Calculated properties

Crystal & Space group & System & Functional & Remark & S at carrier concentration 1e+18 cm⁻³ and T = 600 K [μV K⁻¹] & S at carrier concentration 1e+19 cm⁻³ and T = 600 K [μV K⁻¹] & S at carrier concentration 1e+20 cm⁻³ and T = 600 K [μV K⁻¹] & S at carrier concentration 1e+21 cm⁻³ and T = 600 K [μV K⁻¹] \\
\hline
HfGeSe & P4/nmm & holes & r2SCAN + spin-orbit coupling & The undoped crystal's own electrons and holes change the coefficient by 10 μV/K or more up to 10²⁰ per cm³ at 300 K, up to 10²¹ at 600 K and up to 10²¹ at 900 K, and the second set's often at heavier doping and lower temperature too. Those values hang on the overlap, and on giving electrons and holes the same relaxation time. r2SCAN can close a real gap. HSE06 gives these bands no gap & 20 & 22 & 38 & 64 \\